First-principles data

The reaction WF6 → WF5* + F* (dissociative adsorption) on W(110), with half a layer of O in threefold hollows (2×1) (1.13 nm² cell) was studied in r2SCAN+rVV10 (remark: a structure isn't fully relaxed; the saddle covers only part of the step; the saddle may be that of another motion), where its TS bond length of the W–F bond that is cleaved equals 2.97 Å and its lower-bound estimate of the transition structure's imaginary frequency equals 50 cm-1.